{"formula": "Ag2 Ca1 Se4 Sn1", "sg": "I-4", "xc": "r2SCAN", "D_calc [g/cm^3]": 4.84, "E_compound − E_competing phases [meV atom⁻¹]": 75, "cohesive energy (E_coh) [eV per atom]": 3.37}
{"formula": "Ag8 Ge7 P24 Si8 Ta1", "sg": "Cm", "xc": "r2SCAN", "net magnetization [μ_B/atom]": 0.00}
{"formula": "O2 Sc2 Sr1", "sg": "I4/mmm", "xc": "r2SCAN+rVV10", "theoretical electronic band gap [eV]": 0.00}
{"formula": "weberite-type Ca2Sb2O7", "case": "(010)-oriented surface, against: GaN", "xc": "band alignment (HSE06, as a correction to r2SCAN)", "remark": "a learned potential puts a cut that couldn't be used 0.31 J/m² lower", "barrier height for electron injection from GaN (HSE06) [eV]": 1.05, "HSE06 hole injection barrier from GaN [eV]": -0.40, "minimum band offset relative to GaN (HSE06) [eV]": -0.40}
{"formula": "Hf1 Mg2 Zr2", "sg": "R-3m", "xc": "r2SCAN", "volume [Å3/atom]": 23.0}
{"formula": "Nd8Cr7RhO24", "sg": "P-1", "case": "(021) surface", "xc": "r2SCAN+U", "E_surf [J/m²]": 1.61}
{"formula": "Ga2 Ge1 S1", "sg": "I-42d", "case": "(110)-oriented surface", "xc": "r2SCAN+rVV10", "electron affinity at the semilocal level [eV]": 3.97, "ionisation potential from a semi-local functional [eV]": 5.22}
{"formula": "P2 S6 Sn2", "sg": "R-3", "case": "no spin", "xc": "HSE06+D3", "theoretical electronic band gap [eV]": 2.02}